With r2SCAN+rVV10 + harmonic transition-state theory on rescaled r2SCAN geometries and vibrations, we obtain for P migration by the interstitial mechanism in Pt (Fm-3m) (under 1 bar of P2, as if the solution stayed dilute and no compound formed) (remark: not checked against measurements; run without spin, though r2SCAN would give the crystal moments; the small cell strains the saddle, raising its energy; beyond the dilute limit, so only a formal value) a log10 of the permeability in atoms/(m s) (100 °C) of 8.4 and a log10 of the permeability in atoms/(m s) (400 °C) of 12.5.